optB88-vdW predicts that a (110) film of Pt1 Rh8 (≈11-Å-thick layer, film plane {100} in the underlying cubic frame, outermost Rh exchanged for Au) has an electronic DOS in a window of about ±0.2 eV centered on the Fermi energy of 1.178 states/eV per atom.

PET-OMAD-S (machine-learned potential) predicts that a S atom occupying a Se lattice site (S_Se) (site 1 of 4) in triclinic Mo1 Nb1 Se8 Ti2 (P1) (sublattice concentration 1/32) (remark: doubtful: it includes the strain energy of another functional's geometry) has a substitution energy of -0.37 eV.

PBEsol predicts that monoclinic Co3 Cu4 Ni1 (Pm) has a volume of 10.9 Å^3/atom.

r²SCAN gives the (11-20) surface of InSbO3 (R3m) (8.9 Å film) (remark: doubtful: it includes the strain energy of another functional's geometry) a γ_surf of 0.97 J/m^2.

r²SCAN gives Zn substituting for Co in Mn6IrCo (P-6m2) (1 in 6) a substitution energy of -0.06 eV.

r²SCAN predicts that the (010) surface of SrCa2In2Ge (Cmcm) (5.8 Å film) has a work function φ of 2.78 eV.

LDA predicts that Pt substituting for Ni in Co2Ni2Cu3 (R-3m) (25% Pt) has an electronic DOS in a window of about ±0.4 eV centered on the Fermi energy of 0.940 states/eV per atom, a spin polarization P close to the Fermi level of -55.98 %, a total magnetization of the cell of 8.264 Bohr magnetons and a max. atomic spin moment m_s of 1.590 Bohr magnetons.

HSE06 gives the (10-10) surface of Y6PdBi2 (P-62m) (7.2 Å film) (remark: doubtful: it includes the strain energy of another functional's geometry) a γ_surf of 0.82 J/m^2.